{"compound": "o-HfO2", "space_group": "Pca2_1, No. 29", "system": "(H_{i}–O_{i}) defect complex, charge 0, spin 1/2, about C1 symmetry, nucleus: O with 2 O at 2.05 to 2.29 Å and 3 Hf at 2.08 to 2.22 Å, part of the defect and with the most spin", "method": "r²SCAN on HSE06 geometries", "remark": "this charge is never the stable one; the electron may be partly the host's own", "¹⁷O quadrupolar coupling constant C_Q [MHz]": -7.74, "spin density integrated over the atom's Voronoi cell [electrons]": 0.530}
{"compound": "α-quartz SiO2", "space_group": "P3_221, No. 154", "system": "(C_{O}–Cu_{i}) defect complex, charge +1, spin 1, about C1 symmetry, nucleus: O with 2 Si at 1.65 to 1.66 Å and 1 Cu at 2.11 Å, 3.56 Å from the atom with the most spin", "method": "PBEsol on HSE06 geometries", "remark": "the ground state is unsure; the sign means little, as η is near 1", "¹⁷O quadrupolar coupling constant C_Q [MHz]": -4.37}
{"compound": "α-Al2O3", "space_group": "R-3c, No. 167", "system": "point defect N_{i}, charge 0, spin 1/2, about C1 symmetry, nucleus: O with 4 Al at 1.83 to 2.08 Å, 2.35 Å from the atom with the most spin", "method": "PBEsol on HSE06 geometries", "remark": "the sign means little, as η is near 1", "¹⁷O quadrupolar coupling constant C_Q [MHz]": -2.01}
{"compound": "ZnO", "system": "point defect Mn_{Zn}, charge +2, spin 3/2, about Cs symmetry, nucleus: O with 1 Mn at 1.77 Å and 3 Zn at 2.13 to 2.15 Å, 1.77 Å from the atom with the most spin", "method": "r²SCAN on HSE06 geometries", "¹⁷O quadrupolar coupling constant C_Q [MHz]": -4.31, "spin density integrated over the atom's Voronoi cell [electrons]": 0.033}
{"compound": "InGaZnO4", "space_group": "P2/m, No. 10", "system": "point defect Hg_{Ga}, Ga and Zn ordered in rows, charge 0, spin 1/2, about Cs symmetry, nucleus: O with 1 Ga at 1.85 Å, 2 Zn at 1.95 to 2.18 Å and 1 Hg at 2.21 Å, 2.88 Å from the atom with the most spin, mean of 2 alike", "method": "r²SCAN on HSE06 geometries", "¹⁷O quadrupolar coupling constant C_Q [MHz]": 3.83, "spin density integrated over the atom's Voronoi cell [electrons]": 0.101}